Computed values

hexagonal zinc silicon nitride (ZnSiN2) in P-6m2, hexagonal by SevenNet-0 (machine-learned potential) → lowest optical-branch frequency at the BZ center (negative for an imaginary mode) -374.8 cm-1
Ga2Al3As5 in I-4m2, -1.6% biaxial strain in the (001) plane by DFT-PBE → lowest optical-branch frequency at the BZ center (negative for an imaginary mode) 60.51 cm-1